Calculated properties

## MgHgS$_2$ (#166), (11-20) surface, 7.9 Å film
DFT-LDA results
electron affinity: 4.28 eV

## Cs$_2$PdH$_4$ (#136), (100) surface, 12.2 Å film
HSE06 hybrid DFT results
electron affinity: 0.88 eV

## Sn$_4$TeS$_7$, isolated sheet
r2SCAN meta-GGA results
remark: doubtful
electron affinity: 5.42 eV

## GaS2 (P-1), sheet, 3 layers
PBEsol+D3 results
electron affinity: 4.00 eV

## alpha-ZrNCl (Pmmn), sheet, 1 layer
r²SCAN+rVV10 results
electron affinity: 4.50 eV

## PbSn$_5$Se$_6$ (#12), (010) surface, 19.0 Å film
HSE06 hybrid DFT results
electron affinity: 4.29 eV

## Cd3HgS2Te2 (P3m1), (11-20) surface, 6.5 Å film
r2SCAN meta-GGA results
electron affinity: 3.81 eV

## MgZnSSe (#160), (11-20) surface, 4.0 Å film
vdW-DF-cx results
electron affinity: 2.96 eV

## K$_2$PdS$_2$ (#36), (010) surface, 17.2 Å film
AM05 results
electron affinity: 2.61 eV

## Mg$_2$HgZnSe$_4$ (#121), (100) surface, 11.9 Å film
HSEsol results
electron affinity: 3.96 eV

## HgS (#136), (101) surface, 14.4 Å film
r²SCAN-L results
electron affinity: 3.74 eV

## stannite CuZn2InS4 (I-42m), (100) surface, 13.6 Å film
HISS results
electron affinity: 3.33 eV

## ZrS$_2$ (#11), (100) surface, 19.2 Å film
EV93 results
electron affinity: 4.32 eV

## Rb$_3$AuI$_2$ (#139), (100) surface, 5.1 Å film
r2SCAN meta-GGA results
electron affinity: 1.46 eV

## LaPTe, slab cut parallel to the (010) plane, about 8 Å thick (on the ordered crystal's own axes), with S for the outermost Te
GGA-PBEsol results
electron affinity: 3.78 eV

## MgTaN$_2$ (#141), (101) surface, 3.8 Å film
r2SCAN meta-GGA results
electron affinity: 3.01 eV

## Na$_2$CdSnS$_4$ (#82), (100) surface, 6.4 Å film
GGA-PBEsol results
electron affinity: 3.90 eV

## NdY$_3$S$_6$ (#11), (100) surface, 10.3 Å film
GGA-PBEsol results
electron affinity: 5.17 eV

## Al$_2$SiTe (#122), (110) surface, 18.9 Å film
HISS results
electron affinity: 4.20 eV

## Sb$_2$S$_3$, isolated sheet
GGA-PBEsol results
electron affinity: 4.25 eV

## Cd2HgSSe2 (P3m1), (11-20) surface, 8.5 Å film
r²SCAN+SOC results
electron affinity: 4.40 eV

## Li$_2$BaSrSb$_2$ (#164), (11-20) surface, 12.1 Å film
HSE06 hybrid DFT results
electron affinity: 2.30 eV

## aragonite (CaCO$_3$), (001) surface, 4.0 Å film
HSE06 hybrid DFT results
electron affinity: 1.13 eV

## Bi$_2$Sb$_4$S$_3$Te$_6$ (#8), isolated sheet, 2 layers
rVV10 results
remark: doubtful
electron affinity: 4.89 eV